Formula, Symmetry, System, Theory, Remark, Mean outward relaxation of the nearest neighbours around the defect [Å], Largest atomic shift in the host crystal [Å]
Al3PAsSb, "P3m1, #156", "neutral arsenic-on-phosphorus antisite (As_P), 24 atoms per supercell", DFT-PBEsol, -, 0.058, 0.080
CuAlTe2, "R-3m, #166", "neutral copper-on-aluminum antisite (Cu_Al), 28 atoms per supercell", DFT-PBEsol, -, -0.053, 0.075
SnSb2S2Te2, "R3m, #160", "neutral antimony-on-tellurium antisite (Sb_Te) (3-fold site), 28 atoms per supercell", rev-vdW-DF2, -, -0.137, 0.158
W2SSe3, P3m1, "neutral Se-on-W antisite (next to 6 Se), 24-atom cell", PBE+D3(BJ), -, 0.084, 0.164
In4Ga2P3As3, "Cm, #8", "neutral arsenic vacancy (V_As) (next to 3 Ga and 1 In), 36 atoms per supercell", DFT (r2SCAN), -, -0.152, 0.942
Rb2Mg2SbBi, "P4mm, #99", "neutral antimony-on-bismuth antisite (Sb_Bi), 24 atoms per supercell", DFT-PBE, -, -0.014, 0.032
Al4N3P, "Pm, #6", "neutral aluminum vacancy (V_Al) (site 4 of 4), (001) biaxial strain ε = +1.5% (indexed on the ordered crystal's axes), 32 atoms per cell", DFT-PBE, -, 0.436, 0.501
ordered W0.75Mo0.25SeTe, "Cm, #8", "neutral tungsten vacancy (V_W) (next to 5 Se and 1 Te), 24 atoms per supercell", PBE+D3(BJ), -, -0.012, 0.497
δ′-NbN, P63/mmc, "neutral N vacancy, 36-atom cell", DFT-PBEsol, -, 0.009, 0.043
ScInO3, "P63/mmc, #194", "neutral oxygen vacancy (V_O) (3-fold site), 30 atoms per supercell", DFT-PBEsol, -, -0.003, 0.037
ordered TaW0.5Mo0.5S4, "Pmm2, #25", "neutral sulfur vacancy (V_S) (next to 2 Mo and 1 Ta), 24 atoms per supercell", PBE+D3(BJ), -, -0.013, 0.048
MgAu2SiO4, "P-3m1, #164", "neutral magnesium vacancy (V_Mg), 32 atoms per supercell", DFT-PBE, -, 0.024, 0.058
Mg4ZrTiO8, C2/m, "neutral Mg vacancy (4-fold site), 28-atom cell", DFT-PBEsol, -, 0.147, 0.231
ordered SnS1.75Se0.25, "R3m, #160", "neutral selenium-on-tin antisite (Se_Sn) (next to 6 S), 24 atoms per supercell", DFT-PBE, -, -0.034, 0.042
ordered In0.8Ga0.2P0.8As0.2, "Cm, #8", "neutral arsenic-on-phosphorus antisite (As_P) (site 1 of 4), 30 atoms per supercell", DFT-PBE, -, 0.065, 0.077
ordered Sn0.25Ge0.75Se, "Pm, #6", "neutral selenium vacancy (V_Se) (site 4 of 4), 32 atoms per supercell", rev-vdW-DF2, -, -0.436, 0.486
EuB6, Pm-3m, "neutral B vacancy, 28-atom cell", DFT-PBEsol, -, -0.001, 0.047
Li2MgPb, Fm-3m, "neutral Mg vacancy, 32-atom cell", DFT (r2SCAN), -, -0.203, 0.203
CsOs2O6, "I41/amd, #141", "neutral cesium vacancy (V_Cs), 36 atoms per supercell", DFT (r2SCAN), -, 0.040, 0.149
ordered InSe0.75S0.25, "P3m1, #156", "neutral indium vacancy (V_In) (site 2 of 4), 32 atoms per supercell", PBE+D3(BJ), -, -0.755, 1.335
Sc3GaC, "Pm-3m, #221", "neutral scandium-on-gallium antisite (Sc_Ga), 35 atoms per supercell", DFT-PBE, -, 0.071, 0.100
CsTlPb2F6, "R3, #146", "neutral lead vacancy (V_Pb) (site 1 of 2), 30 atoms per supercell", DFT-PBE, -, 0.509, 1.077
ordered Zr0.25Ti0.75Si, "Pm, #6", "neutral titanium vacancy (V_Ti) (site 2 of 3), 32 atoms per supercell", DFT-PBE, -, -0.093, 0.136
ordered Ge1.5Si1.5N4, "Imm2, #44", "neutral germanium vacancy (V_Ge) (4-fold site), 28 atoms per supercell", DFT (r2SCAN), "doubtful: the cell, or its vacuum, may be too small for this result", 0.244, 0.372
GeSb2Se2Te2, "R3m, #160", "neutral tellurium vacancy (V_Te) (6-fold site), 28 atoms per supercell", rVV10, -, -0.153, 0.514
NaAgSe, "P4/nmm, #129", "neutral silver vacancy (V_Ag), 24 atoms per supercell", DFT (r2SCAN), -, 0.027, 0.273
Sc2Pt3Si2, "Pbam, #55", "neutral platinum vacancy (V_Pt) (4-fold site), 28 atoms per supercell", DFT-PBE, -, -0.120, 0.121
ordered AlP0.5As0.5, "P3m1, #156", "neutral phosphorus-on-arsenic antisite (P_As), 36 atoms per supercell", DFT-PBE, -, -0.064, 0.068
phenacite-type Ge3N4, -, "neutral germanium vacancy (V_Ge), 28 atoms per supercell", DFT-PBEsol, -, 0.022, 0.244
TiNbCo4, F-43m, "neutral Ti vacancy, 24-atom cell", DFT-PBEsol, -, -0.042, 0.243
TaNbCN, R3m, "neutral N vacancy, 28-atom cell", DFT (r2SCAN), -, -0.051, 0.084
Hf2CuAl3, "R-3m, #166", "neutral aluminum-on-copper antisite (Al_Cu), 24 atoms per supercell", DFT-PBE, -, 0.077, 0.085